[r2SCAN+rVV10] a single Co adatom on Cu(111) with Zn in a quarter of its top layer (remark: the added element's arrangement is assumed): adatom–Cu bond length (shortest) at the most stable site = 2.37 Å, Δz from the clean surface's topmost atom, at the most stable binding site = 1.69 Å, Bader charge at the preferred adsorption site = 0.20 e, magnitude of the adatom's Hirshfeld magnetic moment (spin only) at the lowest-energy site = 2.11 μ_B